Pb2RuBiO6 (lead ruthenium bismuth oxide), (001) surface slab, slab thickness of about 8 Å, indexed in the ordered cell, Pb atoms nearest the surface replaced with Sr by DFT-PBEsol => avg. NN distance rNN 2.048 Å, thickness d from the bottommost to the topmost atom 7.716 Å, substituent–host NN distance in the slab 2.343 Å
Mg4Sc3Ag [P4/mmm], (110) surface, 9.8 Å film by DFT (r2SCAN) => avg. NN distance rNN 2.977 Å, geometric slab thickness excluding atomic radii 7.696 Å, minimum interatomic distance 2.799 Å